S (R-3), (02-21) surface
functional: r²SCAN+D4
surface formation energy: 0.1 J/m^2